Computed values

free-standing (101) slab of tetragonal (P42/nmc) ZrO2 with 6 cation layers, indexed with a = 3.6 Å, b = 3.6 Å, c = 5.2 Å, no adsorbates, Ca-doped in the second cation layer, 1 Ca on Zr sites and 1 O vacancy per 45 Å² cell; LDA on r2SCAN+rVV10 geometries (remark: not checked against measurements); E_sol per Ca (rocksalt CaO → monoclinic ZrO2) -0.580 eV per Ca; ΔE_vac(doped) − ΔE_vac(undoped) with ΔE_vac taken as dopant-side face minus far face -0.80 eV